Calculated properties

According to DFT (r2SCAN), a thin (100)-oriented layer of RhRu5 (t_film ≈ 12 Å, surface ∥ parent {10-11}_hex) has a work function Φ of 5.09 eV.
According to MGGAC, FeMn3Mo2 [R-3m] has a magnetization M of 1.37 μB per atom.